Simulation summary

Within HSE06, a (010)-oriented Zr2Co2Al surface in Immm (7.8 Å film) is found to have a WF of 3.96 eV.
Co-site Ga in MnRhCoSi in F-43m (1 in 8) was studied in PBEsol+DMFT, where its largest persistent d-electron local moment in the paramagnet equals 3.611 μB and its largest instantaneous d-shell magnetic moment equals 3.757 μB.
Sr2SiO4 (strontium orthosilicate) in Fddd was studied in r2SCAN (remark: doubtful), where its harmonic mean of the directional hole effective masses equals 2.220 mₑ.
Within LDA, a neutral S vacancy in Al2SSe2 in Imm2 (45-atom cell, from the pure elements) (remark: doubtful: it includes the strain energy of another functional's geometry) is found to have an E_f of 2.61 eV.
Bi-site Sr (6-fold site) in pilsenite (Bi4Te3) in R-3m (1 in 16) was studied in r2SCAN, where its unit-cell edge length a equals 4.476 angstrom, its lattice constant c equals 43.85 angstrom, its mean dopant-site bond length (CN = 6) equals 3.279 angstrom and its ΔV/V (per-atom volumes) equals 0.802 %.
Within rMS-RPBEl, a (100)-oriented La2AgSn2 surface in P4/mbm (15.2 Å film) is found to have a calculated Eg of 0.00 eV.
a (100)-oriented Pb3SeTe2 surface in Pmmn (6.7 Å film) was studied in HSE06, where its ionization potential equals 4.56 eV.
The (110) surface of KNa2Sb in Fm-3m (13.6 Å film) was studied in HISS (remark: doubtful: it includes the strain energy of another functional's geometry), where its surface energy σ equals 0.41 J/m^2.
Within PBEsol, Zr4Ir4Si3Ge in Pm is found to have an E_f of -1.12 eV/atom.
Within HSEsol, TaNiGe in Pnma is found to have a calculated Eg of 0.00 eV.
Within r2SCAN, a (110)-oriented Sc2MoMn surface in P4mm (8.5 Å film) is found to have a mean density of states in a window of roughly ±0.2 eV centred on EF of 0.850 states/eV per atom.
Within HISS, the (110) surface of KHSeO3 in P-1 (10.0 Å film) (remark: doubtful: it includes the strain energy of another functional's geometry) is found to have a surface energy σ of 0.19 J/m^2.
Within HSE06, a (10-10)-oriented MgLaNi2As2 surface in P-3m1 (10.7 Å film) is found to have a mean density of states in a window of roughly ±0.2 eV centred on EF of 0.350 states/eV per atom.
In the lab, Cu2ZnGeS4 (Pmn21) shows a band gap of 2.2 eV (orthorhombic). wurtzstannite copper zinc germanium sulfide was studied in M05-2X, where its calculated Eg equals 4.72 eV.
NiAs-type titanium monoselenide was studied in TM, where its mean density of states in a window of roughly ±0.4 eV centred on EF equals 0.667 states/eV per atom.
Within PBEsol, Sr4Sn2Sb3P in Cm is found to have an E_f of -0.75 eV/atom.